DFT results

tetragonal AlRh3Ca2Si4 (P-4m2, no. 115), neutral point defect V_Si (site 1 of 3), 30 atoms per supercell, pure elements as reference by SevenNet-0 (machine-learned potential) → ΔEf 1.70 eV